Simulation summary

compound	method	remark	result
1L-WS2–a-Sr0.9Hf0.1O1.1 interface	dielectric-dependent PBE0	a learned potential made the glass; this method failed its lab check	computed insulator gap 4.348 eV
Sc3RuC4/4H-SiC(0001) metal-semiconductor junction	r2SCAN	-	interface energy 1.63 J/m²
Ir2Si/Si(111) metal-semiconductor junction, with Ga segregation	r2SCAN	-	interface energy -0.18 J/m²
Pd(111)/B-terminated Ta2B(001) (CuAl2 type) interface	r2SCAN+rVV10	this method failed its lab check	work of separation 4.49 J/m²; work of adhesion (at most twice the metal's surface energy) 3.78 J/m²; contact angle 0 degrees